the reaction N2H4* + O* → NH2NH* + OH* on Mo(110) precovered with 10.7 O per nm², 1.12 nm² cell by harmonic transition-state theory on rev-vdW-DF2 (remark: this method missed its lab check on clean surfaces' barriers; the layer has a lower arrangement that the search missed; the layer rearranges into a higher form than its reference, and a lower one may exist) -> log₁₀(k$_{1}$/s⁻¹), forward step, per site with θ = 1 for each adsorbed reactant, T = 200 °C 0.0, log₁₀(k$_{1}$/s⁻¹), forward step, per site with θ = 1 for each adsorbed reactant, T = 300 °C 2.2, log₁₀(k$_{1}$/s⁻¹), forward step, per site with θ = 1 for each adsorbed reactant, T = 400 °C 3.7, log10 k$_{b}$ (s⁻¹ per site, unit coverages) at 300 °C -0.1
the reaction CH2CHCCH2* + O* → CH2CHCCH* + OH* on Ir(211) by harmonic transition-state theory on r2SCAN+rVV10//rev-vdW-DF2 (remark: the same calculation in rev-vdW-DF2 missed its lab check on barriers; a much lower path may exist) -> log₁₀(k$_{1}$/s⁻¹), forward step, per site with θ = 1 for each adsorbed reactant, T = 200 °C -4.0, log₁₀(k$_{1}$/s⁻¹), forward step, per site with θ = 1 for each adsorbed reactant, T = 300 °C -1.1, log₁₀(k$_{1}$/s⁻¹), forward step, per site with θ = 1 for each adsorbed reactant, T = 400 °C 1.0, log10 k$_{b}$ (s⁻¹ per site, unit coverages) at 300 °C -4.4
the reaction Ti(N(CH3)2)Cl* → Ti(N(CH3)2)* + Cl* on N/Ti-terminated TiN(100) by harmonic transition-state theory on r2SCAN+rVV10//rev-vdW-DF2 (remark: the same calculation in rev-vdW-DF2 missed its lab check on barriers) -> log₁₀ of the forward rate constant k$_{f}$ (s⁻¹) at 200 °C -5.3, log₁₀ of the forward rate constant k$_{f}$ (s⁻¹) at 300 °C -2.2, log₁₀ of the forward rate constant k$_{f}$ (s⁻¹) at 400 °C 0.1, log10 k$_{b}$ (s⁻¹ per site, unit coverages) at 300 °C 10.2
the reaction CCO* → CO* + C* on Ru(10-15) by harmonic transition-state theory on RPBE//rev-vdW-DF2 -> log₁₀ of the forward rate constant k$_{f}$ (s⁻¹) at 200 °C 9.6, log₁₀ of the forward rate constant k$_{f}$ (s⁻¹) at 300 °C 10.4, log₁₀ of the forward rate constant k$_{f}$ (s⁻¹) at 400 °C 10.9, log10 k$_{b}$ (s⁻¹ per site, unit coverages) at 300 °C 7.1
the reaction MoO(NH2)Cl2* → MoO(HCl)(NH)Cl* on Mo/N-terminated β-Mo2N(001) by harmonic transition-state theory on r2SCAN+rVV10//rev-vdW-DF2 (remark: the same calculation in rev-vdW-DF2 missed its lab check on barriers) -> log₁₀ of the forward rate constant k$_{f}$ (s⁻¹) at 200 °C -15.6, log₁₀ of the forward rate constant k$_{f}$ (s⁻¹) at 300 °C -10.5, log₁₀ of the forward rate constant k$_{f}$ (s⁻¹) at 400 °C -6.8, lg(k$_{rev}$/s⁻¹) at 300 °C 10.2
splitting of surface-bound SiCl$_{2}$ into surface-bound SiCl and one chlorine adatom on the silicon/titanium-terminated (131) face of C54 TiSi$_{2}$ (a-axis shortest, c-axis longest) by harmonic transition-state theory on r2SCAN+rVV10//rev-vdW-DF2 (remark: the same calculation in rev-vdW-DF2 missed its lab check on barriers) -> log₁₀ of the forward rate constant k$_{f}$ (s⁻¹) at 200 °C 12.1, log₁₀ of the forward rate constant k$_{f}$ (s⁻¹) at 300 °C 12.2, log₁₀ of the forward rate constant k$_{f}$ (s⁻¹) at 400 °C 12.2, log10 k$_{b}$ (s⁻¹ per site, unit coverages) at 300 °C 9.7, base-10 logarithm of the reactive sticking coefficient at 300 °C 0.0
CH$_{3}$C(CH$_{3}$)NCCH$_{3}$* → CH$_{3}$C(CH$_{2}$)NCCH$_{3}$* + H* on the Al-terminated θ-CuAl$_{2}$(001) surface by harmonic transition-state theory on optB88-vdW//rev-vdW-DF2 (remark: the same calculation in rev-vdW-DF2 missed its lab check on barriers) -> log₁₀ of the forward rate constant k$_{f}$ (s⁻¹) at 200 °C 4.0, log₁₀ of the forward rate constant k$_{f}$ (s⁻¹) at 300 °C 5.5, log₁₀ of the forward rate constant k$_{f}$ (s⁻¹) at 400 °C 6.5, log10 k$_{b}$ (s⁻¹ per site, unit coverages) at 300 °C 5.3
the reaction cyclo[CH2CH2CH2CHCH]* → cyclo[CH2CH2CHCHCH]* + H* on Si-terminated IrSi(011) (axes b < a < c) by harmonic transition-state theory on r2SCAN+rVV10//rev-vdW-DF2 (remark: the same calculation in rev-vdW-DF2 missed its lab check on barriers) -> log₁₀ of the forward rate constant k$_{f}$ (s⁻¹) at 200 °C 7.0, log₁₀ of the forward rate constant k$_{f}$ (s⁻¹) at 300 °C 8.1, log₁₀ of the forward rate constant k$_{f}$ (s⁻¹) at 400 °C 8.9, log10 k$_{b}$ (s⁻¹ per site, unit coverages) at 300 °C 3.0, base-10 logarithm of the reactive sticking coefficient at 300 °C 0.0
reaction Rh(CH2CHCHCH2)(Cp)* + O* → Rh(cyclo[CCHCHCHCH])(CH2CHCHCH2)* + OH* on Rh(211) by harmonic transition-state theory on r2SCAN+rVV10//rev-vdW-DF2 (remark: the same calculation in rev-vdW-DF2 missed its lab check on barriers; DFT didn't follow the whole path; the slab's lower magnetic state isn't used) -> log₁₀(k$_{1}$/s⁻¹), forward step, per site with θ = 1 for each adsorbed reactant, T = 200 °C -3.8, log₁₀(k$_{1}$/s⁻¹), forward step, per site with θ = 1 for each adsorbed reactant, T = 300 °C -0.9, log₁₀(k$_{1}$/s⁻¹), forward step, per site with θ = 1 for each adsorbed reactant, T = 400 °C 1.2, log10 k$_{b}$ (s⁻¹ per site, unit coverages) at 300 °C -11.0
step in which adsorbed WOF$_{4}$ and adsorbed SiH$_{3}$ react to give adsorbed WOF$_{3}$ and adsorbed SiH$_{3}$F on Si-terminated tetragonal WSi$_{2}$(112) by harmonic transition-state theory on r2SCAN+rVV10//rev-vdW-DF2 (remark: the same calculation in rev-vdW-DF2 missed its lab check on barriers; the path may rise further; only an estimate, as no saddle converged) -> log₁₀(k$_{1}$/s⁻¹), forward step, per site with θ = 1 for each adsorbed reactant, T = 200 °C 10.4, log₁₀(k$_{1}$/s⁻¹), forward step, per site with θ = 1 for each adsorbed reactant, T = 300 °C 10.5, log₁₀(k$_{1}$/s⁻¹), forward step, per site with θ = 1 for each adsorbed reactant, T = 400 °C 10.5, log10 k$_{b}$ (s⁻¹ per site, unit coverages) at 300 °C -1.2
the reaction W((CH3)3CN)2(N(CH3)2)2* + O* → W(CH3C(CH2)(CH3)N)((CH3)3CN)(N(CH3)2)2* + OH* on W(110) by harmonic transition-state theory on r2SCAN+rVV10//rev-vdW-DF2 (remark: the same calculation in rev-vdW-DF2 missed its lab check on barriers) -> log₁₀(k$_{1}$/s⁻¹), forward step, per site with θ = 1 for each adsorbed reactant, T = 200 °C -2.4, log₁₀(k$_{1}$/s⁻¹), forward step, per site with θ = 1 for each adsorbed reactant, T = 300 °C 0.2, log₁₀(k$_{1}$/s⁻¹), forward step, per site with θ = 1 for each adsorbed reactant, T = 400 °C 2.0, log10 k$_{b}$ (s⁻¹ per site, unit coverages) at 300 °C 5.3
reaction TaNF* → TaN* + F* on N-terminated ε-TaN(10-11) by harmonic transition-state theory on rev-vdW-DF2 (remark: this method missed its lab check on barriers) -> log₁₀ of the forward rate constant k$_{f}$ (s⁻¹) at 200 °C 2.3, log₁₀ of the forward rate constant k$_{f}$ (s⁻¹) at 300 °C 4.1, log₁₀ of the forward rate constant k$_{f}$ (s⁻¹) at 400 °C 5.3, log10 k$_{b}$ (s⁻¹ per site, unit coverages) at 300 °C 6.9
Al(CH₃)Cl₂* dissociation into AlCl₂* and CH₃* on the Al/Sc-terminated Al₃Sc(111) surface by harmonic transition-state theory on optB88-vdW//rev-vdW-DF2 (remark: the same calculation in rev-vdW-DF2 missed its lab check on barriers) -> log₁₀ of the forward rate constant k$_{f}$ (s⁻¹) at 200 °C 3.5, log₁₀ of the forward rate constant k$_{f}$ (s⁻¹) at 300 °C 4.9, log₁₀ of the forward rate constant k$_{f}$ (s⁻¹) at 400 °C 6.0, log10 k$_{b}$ (s⁻¹ per site, unit coverages) at 300 °C 7.6, base-10 logarithm of the reactive sticking coefficient at 300 °C 0.0
COOH(ads) → CO$_{2}$(ads) + H(ads) on Al-terminated Al$_{3}$Ti(110) by harmonic transition-state theory on optB88-vdW//rev-vdW-DF2 (remark: the same calculation in rev-vdW-DF2 missed its lab check on barriers; further bonds break past the saddle) -> log₁₀ of the forward rate constant k$_{f}$ (s⁻¹) at 200 °C 8.0, log₁₀ of the forward rate constant k$_{f}$ (s⁻¹) at 300 °C 8.9, log₁₀ of the forward rate constant k$_{f}$ (s⁻¹) at 400 °C 9.4, log10 k$_{b}$ (s⁻¹ per site, unit coverages) at 300 °C 4.2
MoCl$_{5}$* + Si* -> MoCl$_{4}$* + SiCl* step on the Si-terminated tetragonal MoSi$_{2}$(112) slab by harmonic transition-state theory on RPBE//rev-vdW-DF2 (remark: the surface itself rearranges; a lower path, on which other bonds change too, may exist; further bonds break past the saddle) -> log₁₀(k$_{1}$/s⁻¹), forward step, per site with θ = 1 for each adsorbed reactant, T = 200 °C 5.4, log₁₀(k$_{1}$/s⁻¹), forward step, per site with θ = 1 for each adsorbed reactant, T = 300 °C 6.8, log₁₀(k$_{1}$/s⁻¹), forward step, per site with θ = 1 for each adsorbed reactant, T = 400 °C 7.7, log10 k$_{b}$ (s⁻¹ per site, unit coverages) at 300 °C 5.1
reaction SiCH3* + H* → CH4* + Si* on Ru/Si-terminated CsCl-type RuSi(110) by harmonic transition-state theory on r2SCAN+rVV10//rev-vdW-DF2 (remark: the same calculation in rev-vdW-DF2 missed its lab check on barriers) -> log₁₀(k$_{1}$/s⁻¹), forward step, per site with θ = 1 for each adsorbed reactant, T = 200 °C -15.0, log₁₀(k$_{1}$/s⁻¹), forward step, per site with θ = 1 for each adsorbed reactant, T = 300 °C -10.2, log₁₀(k$_{1}$/s⁻¹), forward step, per site with θ = 1 for each adsorbed reactant, T = 400 °C -6.7, log10 k$_{b}$ (s⁻¹ per site, unit coverages) at 300 °C -5.7
the reaction CH2OH* → CH2* + OH* on Al-terminated γ-TiAl(110) by harmonic transition-state theory on rev-vdW-DF2 (remark: this method missed its lab check on barriers) -> log₁₀ of the forward rate constant k$_{f}$ (s⁻¹) at 200 °C 8.8, log₁₀ of the forward rate constant k$_{f}$ (s⁻¹) at 300 °C 9.5, log₁₀ of the forward rate constant k$_{f}$ (s⁻¹) at 400 °C 10.0, log10 k$_{b}$ (s⁻¹ per site, unit coverages) at 300 °C -7.4
reaction HI* → H* + I* on Al/Ni-terminated NiAl(110) precovered with 4.3 I per nm², cell cross-section 0.94 nm^2 by harmonic transition-state theory on r2SCAN+rVV10//rev-vdW-DF2 (remark: the same calculation in rev-vdW-DF2 missed its lab check on clean surfaces' barriers) -> log₁₀ of the forward rate constant k$_{f}$ (s⁻¹) at 200 °C 12.7, log₁₀ of the forward rate constant k$_{f}$ (s⁻¹) at 300 °C 12.6, log₁₀ of the forward rate constant k$_{f}$ (s⁻¹) at 400 °C 12.5, log10 k$_{b}$ (s⁻¹ per site, unit coverages) at 300 °C 2.8
reaction Ru(acac)2(CO)2* → Ru(acac)2(CO)* + CO* on Al-terminated RuAl(100) precovered with 1.9 acac per nm², 1.61 nm² cell, acac: acetylacetonate by harmonic transition-state theory on RPBE//rev-vdW-DF2 (remark: the barrier may be too high, as the path starts above the reactants' lowest state; the saddle has no imaginary mode on a rigid slab; may be too fast, as any rise to the separated fragments isn't counted; the reactant is unbound in this method, so this means little) -> log₁₀ of the forward rate constant k$_{f}$ (s⁻¹) at 200 °C 0.1, log₁₀ of the forward rate constant k$_{f}$ (s⁻¹) at 300 °C 2.3, log₁₀ of the forward rate constant k$_{f}$ (s⁻¹) at 400 °C 3.9
reaction CH3NH* → CH2NH* + H* on Si-terminated ZrSi2(021) (axes c < a < b) by harmonic transition-state theory on optB88-vdW//rev-vdW-DF2 (remark: the same calculation in rev-vdW-DF2 missed its lab check on barriers) -> log₁₀ of the forward rate constant k$_{f}$ (s⁻¹) at 200 °C -1.2, log₁₀ of the forward rate constant k$_{f}$ (s⁻¹) at 300 °C 1.3, log₁₀ of the forward rate constant k$_{f}$ (s⁻¹) at 400 °C 3.0, log10 k$_{b}$ (s⁻¹ per site, unit coverages) at 300 °C 5.4
TaCl$_{5}$* + Si* -> TaCl$_{4}$* + SiCl* step on the Si-terminated TaSi$_{2}$(10$\bar{1}$2) slab by harmonic transition-state theory on optB88-vdW//rev-vdW-DF2 (remark: the same calculation in rev-vdW-DF2 missed its lab check on barriers; the barrier may be far too high, as the path may not begin at the reactant's lowest pose) -> log₁₀(k$_{1}$/s⁻¹), forward step, per site with θ = 1 for each adsorbed reactant, T = 200 °C 3.0, log₁₀(k$_{1}$/s⁻¹), forward step, per site with θ = 1 for each adsorbed reactant, T = 300 °C 4.8, log₁₀(k$_{1}$/s⁻¹), forward step, per site with θ = 1 for each adsorbed reactant, T = 400 °C 6.1, log10 k$_{b}$ (s⁻¹ per site, unit coverages) at 300 °C 1.8
H-transfer step from adsorbed CH$_{2}$CH$_{2}$OH to the Pt(111) surface, CH$_{2}$CH$_{2}$OH* → CH$_{2}$CHOH* + H* by harmonic transition-state theory on rev-vdW-DF2 (remark: this method missed its lab check on barriers) -> log₁₀ of the forward rate constant k$_{f}$ (s⁻¹) at 200 °C 10.2, log₁₀ of the forward rate constant k$_{f}$ (s⁻¹) at 300 °C 10.8, log₁₀ of the forward rate constant k$_{f}$ (s⁻¹) at 400 °C 11.2, log10 k$_{b}$ (s⁻¹ per site, unit coverages) at 300 °C 6.0
formation of CCCC* and C2* from open-chain C6* on NiSi(111) terminated with both Ni and Si atoms, chain-C6: a chain of bare carbon atoms by harmonic transition-state theory on optB88-vdW//rev-vdW-DF2 (remark: the same calculation in rev-vdW-DF2 missed its lab check on barriers; the surface itself rearranges; the saddle has no imaginary mode on a rigid slab; the barrier may be too low, as DFT didn't follow the whole path) -> log₁₀ of the forward rate constant k$_{f}$ (s⁻¹) at 200 °C -0.5, log₁₀ of the forward rate constant k$_{f}$ (s⁻¹) at 300 °C 2.0, log₁₀ of the forward rate constant k$_{f}$ (s⁻¹) at 400 °C 3.7
reaction PtCl(CO)* → PtCl* + CO* on Si-terminated PtSi(011) (axes b < a < c) by harmonic transition-state theory on rev-vdW-DF2 (remark: this method missed its lab check on barriers) -> log₁₀ of the forward rate constant k$_{f}$ (s⁻¹) at 200 °C -1.1, log₁₀ of the forward rate constant k$_{f}$ (s⁻¹) at 300 °C 1.3, log₁₀ of the forward rate constant k$_{f}$ (s⁻¹) at 400 °C 3.1, log10 k$_{b}$ (s⁻¹ per site, unit coverages) at 300 °C 9.8